Formula & Symmetry & Case & Theory & Remark & Result \\
\hline
UCoAl & P-62m & - & r2SCAN & - & volume per atom 16.8 Å³/atom \\
Lu16Cu15NiO48 & No. 2 & - & r2SCAN+U & - & E_f -2.27 eV per atom \\
Sr2NiScPO3 & No. 129 & - & r2SCAN & - & volume per atom 15.5 Å³/atom \\
CdZn4Te4Se & No. 44 & - & HSE06 & - & computed band gap 2.03 eV \\
Li2Mn2(PO4)3 & No. 14 & - & r2SCAN+U & the magnetic order is undecided & largest site-resolved magnetic moment 3.36 μB; magnetisation μ0M 0.00 T; min(E_non-FM) − EFM 0.0 meV per magnetic atom \\
Tl & P63/mmc & no spin & r2SCAN+rVV10 & - & E_f 0.00 eV per atom \\
FeNbO4 & No. 12 & - & r2SCAN & - & modulus of rigidity 61 GPa; Young's modulus E 163 GPa \\
Y2Zn15Ga2 & No. 166 & - & r2SCAN+rVV10, with faces that a learned potential relaxed and DFT didn't & - & E_f (5 nm NP, from slabs relaxed by MLIP, not DFT) -0.131 eV per atom \\
Rb2AgErCl6 & No. 225 & - & r2SCAN+rVV10 & - & bulk modulus K 32 GPa \\
YRhGa & No. 62 & - & r2SCAN & - & volume per atom 18.8 Å³/atom \\
HgIn4As4Se & No. 160 & point defect Be_i & the study of a defect (r2SCAN+rVV10, against HSE06's band edges) & - & E_f(defect) at EF = (EV + EC)/2 for the most favorable chemical potentials 0.82 eV; interstitial formation energy at mid-gap (elemental reference) -0.42 eV \\
(21-31)-oriented ScCo3Si2 surface & No. 191 & no spin & r2SCAN & - & vacuum work function 4.61 eV \\